rev-vdW-DF2 run on hydroxylated α-cristobalite SiO2(101) (single silanols, 4.9 OH/nm²), band of the antisymmetric C-H stretch of CH3 bonded to O (6 modes per cell) at the reacting site before the step O-Hf(OMe)3* + H2S → O-Hf(OMe)2(SH)* + MeOH (earlier: Hf(OMe)4 monomer binds at O-H and loses OMe as MeOH), 1.6 nm² cell (remark: not checked against measurements) finished: IIR per cell (E ⊥ surface) = 39 km/mol